compound; symmetry; system; theory; result
TiTa2O6; P42/mnm, tetragonal; -; r2SCAN; "mean Li half-cell voltage on discharge to 0.05 V 0.72 V; capacity for lithium uptake on discharge to 0.05 V 601 mAh/g; ΔV/V0 after Li uptake to a lower cutoff of 0.05 V 82 %"
LiTiVO4; P4122, tetragonal; metal: Li, role: anode; r2SCAN; "mean Li half-cell voltage on discharge to 0.05 V 0.56 V; capacity for lithium uptake on discharge to 0.05 V 1000 mAh/g; ΔV/V0 after Li uptake to a lower cutoff of 0.05 V 65 %"
Li4GeO3(O2); Pm, monoclinic; metal: Li, role: anode; r2SCAN; "mean Li half-cell voltage on discharge to 0.05 V 1.24 V; capacity for lithium uptake on discharge to 0.05 V 1449 mAh/g; ΔV/V0 after Li uptake to a lower cutoff of 0.05 V 134 %"
Pu5Nb2O12; C2/m, monoclinic; -; a search for the whole electrode reaction (r2SCAN), in part estimated by learned potentials; mean Li half-cell voltage on discharge to 0.05 V 0.34 V